Simulation summary

Crystal, Symmetry, Theory, Remark, Largest atomic moment [μB], Magnetisation [T], Lead of parallel spins over the best other order [meV per magnetic atom]
MnC4H2N8·6H2O, P-1, r²SCAN+rVV10, the magnetic order is undecided, 4.17, 0.19, -1